Computed values

Within rev-vdW-DF2, an ordered monolayer of the sulfonic acid C4H10O3S (R-SO3H → RSO3* + ½ H2, R = butyl) on (111) face of bare iridium (3.93 molecules per nm², 1 per cell) (remark: this kind of calculation missed its lab check; such tilts were far too large) is found to have a tilt of the tails from the surface normal of 38 degrees. An ordered monolayer of the alcohol C12H26O (R-OH → RO* + ½ H2, R = dodecyl) on (0001) face of bare cobalt (3.81 molecules per nm², 1 per cell) was studied in rev-vdW-DF2 (remark: this kind of calculation missed its lab check; such tilts were far too large), where its tilt of the tails from the surface normal equals 46 degrees.